amorphous HfO2 with 6.7 OH/nm², reaction O-H* + AlMe3 → O-AlMe2* + CH4 (AlMe3 = trimethylaluminium), 1.19 nm² cell, gas at 10 Pa by transition-state theory on optB88-vdW//r2SCAN+rVV10 (remark: r2SCAN+rVV10 missed its lab check on sticking probabilities; one patch of a glass that a learned potential made) -> log10 of the net rate per site in s⁻¹, ignoring competing reactions (150 °C) 4.5, log10 of the net rate per site in s⁻¹, ignoring competing reactions (250 °C) 4.4, log10 of the net rate per site in s⁻¹, ignoring competing reactions (350 °C) 4.4, log10 of the net rate per site in s⁻¹, ignoring competing reactions (450 °C) 4.4
IGZO in #10, P-for-O substitution (PO), Ga and Zn ordered in rows, charge +2, spin 1/2, on the O site with 2 Ga and 2 Zn at a mean 2.03 Å, about C1 symmetry, nucleus: O with 1 P at 1.61 Å and 1 In at 2.20 Å, 1.61 Å from the atom with the most spin by HSE06 hybrid DFT (remark: this charge is never the stable one; the sign means little, as η is near 1) -> quadrupole coupling eQVzz/h of ¹⁷O -6.29 MHz, field-gradient asymmetry η 0.94
structurally rearranged NH2- and NH-functionalized amorphous Si3N4 with bromine in place of 2.6 NH2 groups per square nanometer, 1.16 nm² cell by rev-vdW-DF2//r2SCAN+rVV10 (remark: one patch of a glass that a learned potential made) -> shift of the vacuum level from the unmodified surface (against the potential deep in the slab) 0.89 eV
bare (0001) face of ruthenium, reaction Hf(NMe2)4 → C8H23HfN4* + H* (by C-H scission; Hf(NMe2)4 = tetrakis(dimethylamido)hafnium) at a full inhibitor layer of benzotriazole (bound by benzotriazole → C6H5N3*; 1.9 per nm²), 1.57 nm² cell, gas at 10 Pa by transition-state theory on optB88-vdW//r2SCAN+rVV10 (remark: not checked against measurements; assumes that the H is carried off; with estimated vibrations) -> log10 of the net rate per site in s⁻¹, ignoring competing reactions (150 °C) 1.1, log10 of the net rate per site in s⁻¹, ignoring competing reactions (250 °C) -0.4, log10 of the net rate per site in s⁻¹, ignoring competing reactions (350 °C) -1.4
scission of SiH2CH3* into SiHCH3* and H* on the (011) face of PtSi terminated by Si (axes b < a < c) by harmonic transition-state theory on optB88-vdW//rev-vdW-DF2 (remark: the same calculation in rev-vdW-DF2 missed its lab check on barriers) -> log10 of the forward rate constant in s⁻¹ (200 °C) 4.8, log10 of the forward rate constant in s⁻¹ (300 °C) 6.1, log10 of the forward rate constant in s⁻¹ (400 °C) 7.0, log10 of the backward rate constant in s⁻¹ (300 °C, per site at unit coverages) 5.2
Si(001)-(2×1):H surface, apart from the reacting sites, reaction SiH3* → SiH* + H2(g) (elimination from an adsorbed fragment; the group's H leaves with one of its own H atoms) at the two atoms of one dimer (Ge-SiH3 and Ge-H), 2.36 nm² cell by RPBE//r2SCAN+rVV10 (remark: not checked against measurements; other bonds change too) -> reaction energy (to the separated products) 1.78 eV, reaction energy (to the adsorbed products, before desorption) 1.83 eV, desorption energy of the gaseous product -0.05 eV
amorphous SiO2 with 4.1 OH per nm², reaction O-H* + Mo(cht)(CO)3 → O-Mo(CO)3(cht·H)* (Mo(cht)(CO)3 = tricarbonyl(cycloheptatriene)molybdenum) at a full inhibitor layer of butylphosphonic acid (bound by BuPO3H2 + OH* → PC4H10O3* + H2O; 3.4 per nm²), 1.45 nm² cell, gas at 10 Pa by transition-state theory on HSE06-D3(BJ)//r2SCAN+rVV10 (remark: not checked against measurements; an unconfirmed saddle; one patch of a glass that a learned potential made; the slab has a lower form; with estimated vibrations) -> log10 of the rate constant of the reaction from the adsorbed state in s⁻¹ (250 °C) -14.9
the reaction MoO2Br2* + BH2* → MoO2Br* + BH2Br* on Mo(110) by rev-vdW-DF2 (remark: this method missed its lab check) -> activation barrier from the separately adsorbed reactants 1.07 eV
diamond cubic silicon in #227, interstitial Cr (Cr_i), net spin 5 μB at charge +1 and 4 μB at charge 0 by HSE06 hybrid DFT (remark: one charge would lose its carrier to a band; depends on the cell's size) -> mass-weighted displacement ΔQ between the charge states (+1/0) 0.40 amu^½ Å, largest displacement of an atom between the charge states (+1/0) 0.02 Å
bare α-Al2O3(0001), C atom (bonded to O and Co; one of 2 alike) of intact adsorbed CoCp(CO)2, coverage 0.73 per nm² by PBEsol ΔSCF on r2SCAN+rVV10 geometries (remark: not checked against measurements; less sure, as electrons probably drifted into a level that the hole pulls down) -> core-level C 1s binding-energy shift (relative to C bonded to O and Co in gaseous CoCp(CO)2) 0.41 eV
N3≡Ga• dangling bond near the SiO2/GaN polar-face interfaces, 0.7 Å into the GaN from interface 1, the Ga face, (0001), of GaN against SiO2, total charge 0, reaction: Ga-H + H2O → Ga-OH + H2 by r2SCAN+rVV10 (remark: one path at one site in one model; an end point may not be fully relaxed; the path dips below its end; not checked against measurements) -> energy of the final state relative to the neutral passivated site alone and H2O in the gas 0.15 eV
gas-phase reaction Hf(N(CH3)2)4 + cyclo[NHSiH2NHSiH2] → Hf(NHSiH2NHSiH2N(CH3)2)(N(CH3)2)3, second reactant: a molecular model of a silazane ring of two Si; surface modeled: silicon nitride by ωB97X-D3(BJ) (remark: a structure keeps a stray imaginary mode) -> transition-state entropy at 298 K and 1 bar (relative to the separated reactants, singlet path, step 2 of 2) -227.3 J/(mol K), zero-point contribution to the transition-state enthalpy (relative to the separated reactants, singlet path, step 2 of 2) 15.4 kJ/mol